With r2SCAN on r2SCAN+rVV10 geometries, we obtain for a surface O atom (bonded to 2 Si, and to Zr of the adsorbate; 1.2 Å below the adsorbate-free surface's top heavy atom; one of 2 alike) beside intact adsorbed Zr(NMe2)4 on am-SiO2 with a surface OH concentration of 4.1 per nm² (adsorbed at an areal density of 0.69/nm²) (remark: one small patch, and a learned potential made the glass; the surface is metastable, as it has a lower form; at best metastable, as a reacted form is lower) a ground-state partial charge on O from Bader analysis of -1.60 e, a Bader charge on O in the core-hole state, including the charge of the hole of -0.92 e and a full span of initial-state O 1s XPS shifts within the set of like atoms (highest − lowest) of 0.09 eV. Calculations on a surface O atom (bonded to H and 2 Al, and to Hf of the adsorbate; donating an H bond to O; 0.1 Å above the adsorbate-free surface's top heavy atom; one of 2 alike) beside the adsorbed product of the step O-H* + Hf(OtBu)4 → O-Hf(OtBu)3* + tBuOH on hydroxylated α-Al2O3 (0001) facet with bridge-bonded OH at a surface concentration of 15.3/nm² (adsorbed at an areal density of 0.73/nm²) with r2SCAN on r2SCAN+rVV10 geometries (remark: the product may have lower forms) yield a ground-state partial charge on O from Bader analysis of -1.48 e, a Bader charge on O in the core-hole state, including the charge of the hole of -1.10 e and a full span of initial-state O 1s XPS shifts within the set of like atoms (highest − lowest) of 0.12 eV. With DFT-r2SCAN, we obtain for Zr on Hf's site next to a vacancy of O in monoclinic HfO2 (P21/c) (charge +2, on the O site with 3 Hf at 2.04 to 2.14 Å) a Bader charge of one O atom 3.0 Å from the defect center of -1.32 e, a 2-atom average of the O net atomic charge (Bader) at 3.1 Å from the defect center of -1.32 e, a Bader charge on a single O atom at 3.2 Å from the defect centre, the lower of 2 distinct values there of -1.37 e, a net Bader charge of one oxygen atom located 3.2 Å from the center of the defect, for the higher-valued of 2 kinds of site there of -1.30 e, a Bader charge of one Hf atom 3.3 Å from the defect center of 2.61 e and a Bader charge of one O atom 3.3 Å from the defect center of -1.35 e.